[WOF5]²⁻ anion in water, spin-1/2 octahedral complex by B3LYP-D4/C-PCM with no outer waters => highest harmonic vibrational frequency 924 cm-1
[AsO2(C3H2O4)(OH)]²⁻ anion in water, tetrahedral, singlet, ligand bound by 1 carboxyl O; ligand, in any protonation state: malonate by B3LYP-D4/C-PCM with no outer waters => highest harmonic vibrational frequency 3172 cm-1
[Bi(SO4)(OH)(H2O)5] in water, distorted pentagonal bipyramidal, singlet, ligand bound by 1 sulfuryl O; ligand, in any protonation state: sulfate by B3LYP-D4/C-PCM with no outer waters => highest harmonic vibrational frequency 3829 cm-1
aqueous [WCl5(H2O)]⁻, octahedral, triplet by B3LYP-D4/C-PCM with no outer waters (remark: a species may have a lower form) => highest harmonic vibrational frequency 3779 cm-1
[Sr(C3H2O4)(H2O)7] in water, square antiprismatic, singlet, ligand bound by 1 carboxyl O; ligand, in any protonation state: malonate by B3LYP-D4/C-PCM with no outer waters => highest harmonic vibrational frequency 3849 cm-1
[WO(H2PO4)(OH)2(H2O)2] in water, distorted octahedral, doublet, ligand bound by 1 phosphoryl O, protonated at phosphoryl O ×2; ligand, in any protonation state: phosphate by B3LYP-D4/C-PCM with no outer waters => highest harmonic vibrational frequency 3797 cm-1
[Ti(C10H14N2O8)(H2O)2]²⁺(aq), dodecahedral, singlet, ligand bound by 2 amine N and 4 carboxyl O, protonated at carboxyl O ×2; ligand, in any protonation state: ethylenediaminetetraacetate by B3LYP-D4/C-PCM with no outer waters => highest harmonic vibrational frequency 3813 cm-1
[VO(C2HO4)(C2H2O4)(OH)(H2O)2]+ in water, distorted octahedral, singlet, ligand bound by 2 carboxyl O, protonated at carboxyl O ×3; ligand, in any protonation state: oxalate by B3LYP-D4/C-PCM with no outer waters => highest harmonic vibrational frequency 3786 cm-1
[Au(C3H2O4)(OH)(H2O)] in water, square planar, singlet, ligand bound by 2 carboxyl O; ligand, in any protonation state: malonate by B3LYP-D4/C-PCM with no outer waters => highest harmonic vibrational frequency 3751 cm-1
[NiCl(H2O)5]²⁺(aq), spin-1/2 octahedral complex by B3LYP-D4/C-PCM with no outer waters (remark: spin-contaminated) => highest harmonic vibrational frequency 3787 cm-1
[Ca(NO3)(OH)(H2O)5] in water, distorted pentagonal bipyramidal, singlet, ligand bound by 1 O; ligand, in any protonation state: nitrate by B3LYP-D4/C-PCM with no outer waters => highest harmonic vibrational frequency 3853 cm-1
aqueous [Cu(C8H4O4)(H2O)5], octahedral, doublet, ligand bound by 1 carboxyl O; ligand, in any protonation state: phthalate by B3LYP-D4/C-PCM with no outer waters => highest harmonic vibrational frequency 3844 cm-1